r2SCAN run on orthorhombic HgTl5Te2(010) surface (No. 55) finished: surface energy per unit area = 0.21 J m⁻²